SrV10O15 (space group Cmce) by r2SCAN+U -> ΔEf -2.54 eV/atom
NiAuBi3 (space group P21/m) by r2SCAN+rVV10 -> ΔEf 0.01 eV/atom
RbK2VSe3S (space group Pnma) by r2SCAN+rVV10 -> ΔEf -1.31 eV/atom
Li2HgSiTe2S2 (space group C2) by r2SCAN -> ΔEf -0.75 eV/atom
RhGe2 (space group Cmce) by r2SCAN -> ΔEf -0.31 eV/atom
Ba3ZnO4 (space group Cmm2) by r2SCAN -> ΔEf -2.44 eV/atom
garnet-type Na3Ga3Te2O12 by PBEsol -> ΔEf -1.63 eV/atom
KMnO4 (space group Pnma) by r2SCAN+rVV10 -> ΔEf -1.59 eV/atom; vs measured: formation enthalpy = -837.2 kJ/mol (298.15 K)
Th3Au3Pb4 (space group I-43d) by r2SCAN -> ΔEf -0.60 eV/atom
Sc5C2N2 (space group R-3m), no spin by r2SCAN+rVV10 -> ΔEf -1.32 eV/atom
Co4IrPt4 (space group I4/mmm) by r2SCAN -> ΔEf -0.09 eV/atom
KV3O8 (space group P21/m) by r2SCAN -> ΔEf -2.52 eV/atom
CeTh3O8 (space group I-43m) by r2SCAN -> ΔEf -4.07 eV/atom
Zn(OH)F (space group P-3m1) by HSE06+D3 -> ΔEf -1.65 eV/atom
K3Er2IrS6 (space group C2/m) by r2SCAN -> ΔEf -1.66 eV/atom
TaGaAs (space group P4/nmm) by PBEsol -> ΔEf -0.39 eV/atom
TlGaO2 (space group P21/m) by r2SCAN -> ΔEf -1.52 eV/atom
TmLuO2(O2) (space group P-1) by r2SCAN+rVV10 -> ΔEf -3.19 eV/atom
MgUHf22O24N16 (space group Pm) by r2SCANh -> ΔEf -2.95 eV/atom
Y2Zr7O2N8 (space group R-3m) by r2SCAN -> ΔEf -2.12 eV/atom
ScMg2Si2 (space group P4/mbm) by r2SCAN -> ΔEf -0.35 eV/atom
Co2Ni6Be3ZnSi4 (space group F-43m) by r2SCAN -> ΔEf -0.44 eV/atom
Sr5Mg21Ge15 (space group P4/m) by r2SCAN -> ΔEf -0.42 eV/atom
ordered Ba0.25Sr0.75BeF4 (space group Pm) by r2SCAN -> ΔEf -3.92 eV/atom
Ca7BeNb8F48 (space group R3m) by r2SCAN -> ΔEf -3.56 eV/atom
Zr2Ge2SbTe (space group P4/nmm) by r2SCAN -> ΔEf -0.75 eV/atom
Lu2Cr3O12 (space group Fddd) by r2SCANh -> ΔEf -2.33 eV/atom
BiS2 (space group C2/m) by vdW-DF-cx -> ΔEf -0.35 eV/atom
Fe12B4As3 (space group P42/mmc) by r2SCAN -> ΔEf -0.11 eV/atom
Ba2Sr2O(O2)3 (space group P4/m) by r2SCAN+rVV10 -> ΔEf -2.23 eV/atom
PtRhSe2Cl2 (space group P21/m) by rev-vdW-DF2 -> ΔEf -0.54 eV/atom
CsSc3Sb2Te2 (space group R-3m) by r2SCAN+rVV10 -> ΔEf -1.29 eV/atom